Computed values

Q: What does r²SCAN+rVV10 give for the etch step I(g) → I (on the site's own Ge), with none of the surface's bonds parted (the first reaction of I• near the Ge-Ge back bond of (*Ge)3GeI) on mono-H-terminated Ge(111), one H per top-layer Ge (1.25 nm^2 surface supercell) (remark: not checked against measurements; without the halogen atom's spin-orbit coupling)?
A: The initial-state adsorption energy E_ads (negative values indicate binding) is -0.55 eV.

Q: What does r2SCAN meta-GGA give for heavily silicon-doped AlP (F-43m, 1.5×10²¹ dopant atoms/cm³ on 6.25% of the phosphorus sites) (neutral dopants arranged periodically, fixed undoped r2SCAN cell, without spin-orbit interaction) (remark: not checked against measurements; its carriers are neither clearly free nor bound; the valence band edge is ill-defined)?
A: The doping-induced shift of the lowest VBM-derived level is -0.393 eV, the spectral weight carried by the lowest component of the split valence band maximum is 30 %, the Ev(doped) − Ev(undoped) for the second-lowest sublevel of the split edge is 0.400 eV and the share of the valence-band-edge spectral weight in the second-lowest split level is 68 %.

Task: estimate the rev-vdW-DF2 result for Ti(CH3CH(CH3)O)3(CH3C(CH3)O) adsorbed on Si/Ti-terminated Ti5Si3(0001) (remark: the program warned about an electronic state).
Answer: shortest adsorbate-to-substrate Ti–Si bond distance 2.86 Å, shortest Ti(adsorbate)–Ti(surface) bond length 2.94 Å, shortest adsorbate-to-substrate O–Ti bond distance 2.04 Å, longest C-C bond length in the adsorbate 1.53 Å, longest intra-adsorbate Ti-O bond length 2.12 Å and longest intra-adsorbate C-O bond length 1.51 Å

Q: What does DFT (PBEsol) give for an isolated Sn atom adsorbed at the B-type ledge of Ti(0001) (triangular microfacet geometry) (remark: the same calculation in r2SCAN+rVV10 missed its lab check on barriers; the adatom is metastable, as it's lower once it enters or rearranges the surface; a lower route may have been missed)?
A: The hopping barrier for interlayer transport down the step, measured from the upper-edge site is 1.074 eV.